Compound	Symmetry	Method	Result
V9Cr3B8	P2/m	r²SCAN	avg. Bader vol. (V) 8.9 Å³; avg. Bader vol. (Cr) 10.7 Å³; avg. Bader vol. (B) 9.7 Å³
Sn3Th5	P63/mcm, hexagonal	r²SCAN	abs. cross section per particle volume (small sphere in water, 400–700 nm) 15 μm²/μm³; abs. cross section per particle volume (small sphere in water, 700–1350 nm) 4.5 μm²/μm³
TiCoSr4O8	Cmmm, orthorhombic	HSE	calculated E_g (direct) 2.69 eV
RuMg3	Pmmn, orthorhombic	r²SCAN	Im ε_inter at ħω = 0.5 eV 71; Im ε_inter at ħω = 0.75 eV 39; Im ε_inter at ħω = 1 eV 37; Im ε_inter at ħω = 1.25 eV 30; Im ε_inter at ħω = 1.5 eV 26; Im ε_inter at ħω = 2 eV 21